crystal; symmetry; system; theory; remark; total magnetic moment per atom [μB/atom]
ScMnGe; Pnma; -; MVS; -; 0.00
CoCu5Pd3; Imm2; at 10 GPa; DFT-r2SCAN; doubtful: the run may have ended in a false, metastable or unconverged electronic or spin state; 0.26
Fe3Ir; P4/mmm; +3.6% (001) biaxial strain, out-of-plane dimension fixed; PBEsol+SOC; -; 2.24
Ni3Ir2Co5; P3m1; at the lattice parameters of Ru3Ir2Co5; v2-sregTM; -; 1.23
Fe5PtCoNi3; P4mm; -; PBEsol+SOC; -; 1.68
VTi3S4Te4; P3m1; at the lattice parameters of VSn3S4Te4; DFT-PBEsol; -; 0.10
Ca3RuO6; C2/m; -; DFT-r2SCAN; -; 0.20
TaCoNiGa; F-43m; on the lattice of TaCoNiAl; DFT-HSE06; -; 0.49
MnFePb2; P4/mmm; -; WC; -; 1.55
V2Pt2Se5Te3; P3m1; -; OFR2; -; 0.23
Y2Co4SiGe; Amm2; spin-polarized, FM; DFT-r2SCAN; -; 0.23
GdLiS2; R-3m; on the lattice of GdInS2; DFT-r2SCAN; -; 1.75